First-principles data

compound & space group & case & functional & density of states N(E) averaged over approximately E_F ± 0.4 eV [states/eV per atom] \\
\hline
Ti5Sn3 & P63/mcm & - & DFT-LDA & 0.986 \\
Be17Hf2 & R-3m & neutral Be vacancy (10-fold site), 38-atom cell & GGA-PBEsol & 0.184 \\